Simulation summary

otherwise H-covered diamond(111), reaction CH3* → CH3(g) (desorption of a radical) at a surface C atom, a neighbouring C bears H, 0.88 nm² cell by HSE06-D3(BJ)//r2SCAN+rVV10 (remark: not checked against measurements) => desorption energy 3.68 eV
otherwise H-covered GaN(0001)-(2×2) N-adatom surface, reaction CH3* → CH3(g) (desorption of a radical) at a surface N adatom, a neighbouring Ga bears H, 1.05 nm² cell by r2SCAN+rVV10 (remark: not checked against measurements) => desorption energy 3.75 eV